phonons alone in r²SCAN, at 300 K predicts that YNiSi2 in Cmcm (spin-orbit: if heavy) has a phonon-limited resistivity at 300 K of 18.07 μΩ cm and a mean free path of electrons at 300 K in r2SCAN, with any correction for spin-orbit coupling of 8.6 nm.